Calculated properties

1. gas-phase reaction Ti(NMe2)3(NEt2) → TiH(NMe2)3 + EtN=CHMe: CCSD(T)//PBE0-D3(BJ) (remark: not checked against measurements) one-step enthalpy of the transition state relative to the reactants at 298 K 176.7 kJ/mol
2. gas-phase reaction MoH2Cp2 + B(OH)(OSiH3)2 → MoH(OB(OSiH3)2)Cp2 + H2, second reactant: a molecular model of boron's hydroxyl; surface modeled: silica: PBE0-D3(BJ)//ωB97X-D3(BJ) (remark: not checked against measurements) H(TS) − H(separated reactants) at 298 K on the singlet (S = 0) surface 173.1 kJ/mol
3. gas-phase protolytic ligand exchange between WCl6 and (CH3)2NNH2 forming W(CH3N(CH3)NH)Cl5 and HCl: PW6B95-D3(BJ)//ωB97X-D3(BJ) (remark: the same calculation in ωB97M-V missed its lab check on activation energies) H(TS) − H(separated reactants) at 298 K on the singlet (S = 0) surface 55.6 kJ/mol
4. abstraction reaction RuF5 + H → RuF4 + HF in the gas phase: r2SCAN-D4//ωB97X-D3(BJ) (remark: the same calculation in ωB97M-V missed its lab check on activation energies) activation enthalpy at 298 K (from separated reactants, quintet path) -49.7 kJ/mol
5. the gas-phase reaction Ti(NEtMe)4 + NH3 → Ti(NH2)(NEtMe)3 + HNEtMe: ωB97M-V//PBE0-D3(BJ) (remark: not checked against measurements; the barrier from the reactants' complex may be much higher) enthalpy of activation at 298 K (one step, relative to separated reactants) 52.7 kJ/mol, single-step Gibbs energy of the transition state relative to separated reactants at 298 K and 1 bar 107 kJ/mol, single-step Gibbs energy of the transition state relative to separated reactants at 500 K and 1 bar 143 kJ/mol, single-step Gibbs energy of the transition state relative to separated reactants at 700 K and 1 bar 177 kJ/mol
6. gas-phase reaction SiMe3Cl + H2O → SiMe2Cl(OH) + CH4: CCSD(T)//PBE0-D3(BJ) (remark: not checked against measurements; the barrier from the reactants' complex may be much higher) enthalpy of activation at 298 K (one step, relative to separated reactants) 191.4 kJ/mol
7. gas-phase reaction Nb(OtBu)5 + H2O → Nb(OH)(OtBu)4 + tBuOH: ωB97M-V//PBE0-D3(BJ) (remark: not checked against measurements; the saddle lies below the separated products; the reactants first form a complex; the barrier from the reactants' complex may be much higher) enthalpy of activation at 298 K (one step, relative to separated reactants) -21.3 kJ/mol, single-step Gibbs energy of the transition state relative to separated reactants at 298 K and 1 bar 31 kJ/mol, single-step Gibbs energy of the transition state relative to separated reactants at 500 K and 1 bar 66 kJ/mol, single-step Gibbs energy of the transition state relative to separated reactants at 700 K and 1 bar 100 kJ/mol
8. gas-phase reaction Mg(iPr-amd)2 + NH3 → Mg(NH2)(iPr-amd) + HiPr-amd, iPr-amd: N,N'-diisopropylacetamidinato: ωB97M(2)//PBE0-D3(BJ) (remark: not checked against measurements; the saddle lies below the separated products; the reactants first form a complex; the barrier from the reactants' complex may be much higher) enthalpy of activation at 298 K (one step, relative to separated reactants) -7.1 kJ/mol